amorphous SiO2 surface carrying 4.1 × 10¹⁴ OH/cm², band of the Si-O stretch of OH bonded to Si (mixed with the motion of the slab's own bonds; the lower in wavenumber of 2 such; 2 modes per cell) at the reacting site before the step O-H* + O-HfBr3* → (O)2HfBr2* + HBr (earlier: HfBr4 binds at O-H and loses Br as HBr), 1.5 nm² cell by rev-vdW-DF2 (remark: one small patch, and a learned potential made the glass) -> mean length of the stretching bonds 1.623 Å
β-Si3N4(0001) with 6.0 NH2 and 6.0 NH per nm², band of the Si-N stretch of NH bonded to Ru and Si (one mode per cell) at the reacting site after the step N-H* + Ru(EtCp)(dmpd) → N-Ru(EtCp)* + Hdmpd (dmpd = 2,4-dimethylpentadienyl), 1.5 nm² cell by rev-vdW-DF2 (remark: the product may have lower forms) -> mean length of the stretching bonds 1.715 Å
hydroxylated monoclinic HfO2(-111), with 2.3 terminal OH and 2.3 bridging OH per nm², band of the Hf-O stretch of OH bonded to two Hf (mixed with the antisymmetric Hf-O stretch of O bonded to four Hf; antisymmetric Hf-O stretch of O bonded to C and two Hf; one mode per cell) at the reacting site after the step O-H* + Hf(OMe)4 → O-Hf(OMe)3* + MeOH, 1.3 nm² cell by rev-vdW-DF2 (remark: the product may have lower forms) -> mean length of the stretching bonds 2.111 Å
dimerized Ge(100)-(2×1) slab with one Ge–OH and one Ge–H bond per dimer (all Ge–OH on the same side of the row), band of the antisymmetric Hf-N stretch of N bonded to two C and Hf (mixed with the N-C stretch of CH2 bonded to C and N; rock of CH3 bonded to N; one mode per cell) at the reacting site after the step O-H* + Hf(NEtMe)4 → O-Hf(NEtMe)3* + HNEtMe, 1.3 nm² cell by r²SCAN+rVV10 (remark: the product may have lower forms) -> mean length of the stretching bonds 2.050 Å, Cartesian force constant between the bond's two atoms (along the bond) 16.7 eV/Å², share of the named motion in the band 32 %
hydroxylated α-Al2O3(0001), with 15.3 bridging OH per nm², band of the Al-O stretch of OH bonded to two Al and Ru (one mode per cell) at the reacting site after the step O-H* + RuCp2 → O-Ru(C5H5)* + CpH, 1.4 nm² cell by PBEsol (remark: the product may have lower forms) -> mean length of the stretching bonds 1.844 Å
hydroxyl-covered (0001) facet of hexagonal-phase La2O3 (10.0 OH/nm²), band of the O-H stretch of OH bonded to three La (2 modes per cell) at the reacting site before the step O-H* + SiMe3(NMe2) → O-SiMe3* + HNMe2, 1.2 nm² cell by r²SCAN+rVV10 (remark: one of several forms of this termination) -> mean length of the stretching bonds 0.961 Å, Cartesian force constant between the bond's two atoms (along the bond) 50.1 eV/Å²
amorphous InGaZnO4 surface carrying 6.9 × 10¹⁴ OH/cm², band of the Ga-O stretch of OH bonded to Ga and Hf (mixed with the Hf-O stretch of OH bonded to Ga and Hf; one mode per cell) at the reacting site after the step O-HfCl3* + H2O → O-HfCl2(OH)* + HCl (earlier: HfCl4 binds at O-H and loses Cl as HCl), 1.2 nm² cell by r²SCAN+rVV10 (remark: one small patch, and a learned potential made the glass; other bonds also changed, which the equation doesn't show; the product may have lower forms) -> mean length of the stretching bonds 1.977 Å, Cartesian force constant between the bond's two atoms (along the bond) 5.7 eV/Å²
clean (0001) surface of ruthenium, band of the C-C stretch of CH bonded to two C and Ru (mixed with the bend of CH bonded to two C and Ru; the 5th highest in wavenumber of 5 such; one mode per cell) at the reacting site after the step RuCp2 → Ru(C5H5)* + C5H5*, 1.0 nm² cell by PBEsol (remark: the product may have lower forms) -> mean length of the stretching bonds 1.471 Å
H-terminated Si(100)-(2×1) (one H per dimer atom), band of the C-C stretch of CH3 bonded to C (mixed with the rock of CH3 bonded to C; the higher in wavenumber of 2 such; one mode per cell) at the reacting site after the step Si-H* + Hf(NEtMe)4 → Si-NEtMe* + HfH(NEtMe)3, 1.2 nm² cell by PBEsol (remark: the product may have lower forms) -> mean length of the stretching bonds 1.519 Å
bare Mo(110), band of the C-C stretch of CH3 bonded to C (one mode per cell) at the reacting site before the step Et* + H* → C2H6 (earlier: C2H6 dissociates at a bond to H), 1.1 nm² cell by rev-vdW-DF2 -> mean length of the stretching bonds 1.522 Å